Calculated properties

At the HSE06 hybrid DFT level, Na2CaHfTe4 (P2/m) (-0.8% biaxial strain in the (001) plane) shows a calculated Eg of 0.82 eV.
At the DFT-LDA level, tetragonal Cu2TiZr (P4mm) shows a ΔHf of -0.13 eV atom⁻¹.
According to MEAM (force field), dhcp Pd has a total energy with respect to the face-centered cubic phase of 10.16 meV per atom.
According to GGA-PBEsol, monoclinic PRuSe (P2_1/c) has an average volume per atom of 16.1 A^3/atom.
At the SevenNet-0 (machine-learned potential) level, cubic CaIn2O4 (Fd-3m) (under biaxial strain of -2.4% in the (001) plane) shows an elastic strain energy of 5.988 meV per atom and an average in-plane stress (tensile positive) of -2.757 GPa.
At the AM05 level, tetragonal IrRuSc2 (P4/mmm) shows a calculated Eg of 0.00 eV.
According to BEEF-vdW, 1T-GeTe2 (remark: without LO-TO splitting) has a top zone-centre optical mode of 145 cm⁻¹.
At the GGA-PBEsol level, tetragonal MgSe2Zn (I-42d) (remark: without LO-TO splitting) shows a top zone-centre optical mode of 291 cm⁻¹.